DFT results

free-standing (112) slab of tetragonal (P42/nmc) Hf0.5Zr0.5O2 with 10 cation layers, Miller indices referred to a 3.6 × 3.6 × 5.2 Å cell, alternating Hf and Zr planes, clean surface by r²SCAN on r²SCAN+rVV10 geometries (remark: not checked against measurements) => ΔE_bulk of the parent phase relative to the m-phase (P21/c) 114.1 meV per cation
a free-standing (001) film of 6 cation layers cut from tetragonal (P42/nmc) ZrO2, indexed on a 3.6 × 3.6 × 5.2 Å cell, with 2 NH3 taken up on each face per 26 Å² cell by PBEsol on r²SCAN+rVV10 geometries (remark: not checked against measurements) => ΔE_bulk of the parent phase relative to the m-phase (P21/c) 78.7 meV per cation
free-standing (110) slab of tetragonal (P42/nmc) HfO2 with 6 cation layers, Miller indices referred to a 3.6 × 3.6 × 5.2 Å cell, 1 NH3 adsorbed per 26 Å² surface cell on each side by HSE06 on r²SCAN+rVV10 geometries (remark: not checked against measurements) => ΔE_bulk of the parent phase relative to the m-phase (P21/c) 154.7 meV per cation